DFT results

PET-MAD (a learned potential) run on O-covered Rh(111) under a strain of +4% finished: O chemisorption energy at 1/4 ML = -3.26 eV, oxygen adsorption energy for the coverage step from 1/4 to 1/2 ML = -2.66 eV, adsorption energy of oxygen on increasing the coverage from 1/2 to 1 ML = -1.87 eV, ω⊥ of adsorbed O at θ = 1/4 ML = 464 cm⁻¹
LDA (Quantum ESPRESSO, on a learned potential's structure) run on (21-30) ruthenium grain boundary finished: EGB = 2.10 J/m²
PET-MAD (a learned potential, unrelaxed) run on Se substituting for Ge in the amorphous layer at the Ti0.50(Si,Ge)0.50/Si0.5Ge0.5 interface (site 1, coordinated by 2 Ti, 1 Ge and 2 Si, sample 3) finished: segregation energy relative to the bulk = -2.15 eV
a tunnelling model on r2SCAN (VASP, relaxed) run on Ga dopant occupying Si site 1 in layer 3 of an amorphous Ti0.50(Si,Ge)0.50 contact to Si0.5Ge0.5 (3 Ge and 1 Si nearest neighbors, sample 4) finished: base-10 logarithm of the contact resistivity in Ω·cm² = -9.24
a tunnelling model on r2SCAN (VASP, relaxed) run on Sb for Si in plane 1 (site 2, with 2 Ti and 2 Si as neighbours) at a contact of amorphous Ti0.50Si0.50 on Si, sample 10 finished: base-10 logarithm of the contact resistivity in Ω·cm² = -9.39
PET-MAD (a learned potential) run on chemisorbed oxygen on Cu/Re(0001) capped with one monolayer of Re finished: O chemisorption energy at 1/4 ML = -5.14 eV, oxygen adsorption energy for the coverage step from 1/4 to 1/2 ML = -4.60 eV, adsorption energy of oxygen on increasing the coverage from 1/2 to 1 ML = -4.20 eV, ω⊥ of adsorbed O at θ = 1/4 ML = 522 cm⁻¹
PET-MAD (a learned potential) run on oxygen adsorbed on Os(0001) finished: O chemisorption energy at 1/4 ML = -3.47 eV, oxygen adsorption energy for the coverage step from 1/4 to 1/2 ML = -3.11 eV, adsorption energy of oxygen on increasing the coverage from 1/2 to 1 ML = -2.48 eV, ω⊥ of adsorbed O at θ = 1/4 ML = 522 cm⁻¹
BEEF-vdW (VASP, free layers: 2, k points: 12, layers: 4) run on oxygen adsorbed on Cu(111) finished: O chemisorption energy at 1/4 ML = -1.39 eV, oxygen adsorption energy for the coverage step from 1/4 to 1/2 ML = -0.116 eV, work function change at 1/4 ML = 1.05 eV
a tunnelling model on HSE06+SOC run on B-on-Ge defect in atomic layer 2 (site 3, next to 1 Ge and 3 Si atoms) of the Si0.5Ge0.5/amorphous Ti0.33(Si,Ge)0.67 junction, sample 1 finished: base-10 logarithm of the contact resistivity in Ω·cm² = -9.38
HSE06 (VASP, on relaxed structures, cutoff ev: 600, fock grid: Normal, mesh: 3, spin orbit: False) run on Si(001)/SiO2 interface (model A, +0.7% strain) with Ge hopping along the O–Si⁴⁺–O segment around site 18 (Si–O–Si bond angles: 144°, 154°) finished: ΔEf referenced to the same atom in the Si crystal = 2.83 eV, energy barrier for the hop = 1.53 eV
PET-MAD (a learned potential) run on S-doped Ru (11-23) grain boundary (dopant at interstitial position 3, large-volume Ru site vacant) finished: mean segregation energy ΔE_seg per point defect = -2.04 eV, EGB = 0.56 J/m², grain-boundary free volume = 0.620 Å
PET-MAD (a learned potential) run on Si hopping along Si⁰-C(for Si²⁺)-O at a Si(001)/SiO2 interface, model B (entry 46: Si-Si 2.34 Å, Si-O-Si 150°) at +1.4% strain finished: net energy change on hopping = 0.854 eV, energy barrier for the hop = 3.44 eV